Calculated properties

r2SCAN+rVV10 gives the band of the Si-Si stretch of SiH3 bonded to Si (mixed with the motion of the slab's own bonds; one mode per cell) at the reacting site after the step Si2H6(g) → SiH3* + SiH3* (at neighbouring atoms of two dimers in one row (bare Si and bare Ge)) on otherwise H-terminated Si(001)-2×1 (computational cell 2.4 nm² in area) (remark: the product may have lower forms) a d_avg of the bonds involved in the stretching mode of 2.348 Å and a Cartesian force constant of the bonded pair projected onto the bond axis of 8.7 eV/Å².

rev-vdW-DF2 predicts that the band of the Si-O stretch of OH bonded to Si (mixed with the motion of the slab's own bonds; 3 modes per cell) at the reacting site before the step O-H* + SiMe3Cl → O-SiMe3* + HCl on amorphous SiO2 with 4.1 OH per nm² (1.5 nm² cell) (remark: one small patch, and a learned potential made the glass) has a d_avg of the bonds involved in the stretching mode of 1.632 Å.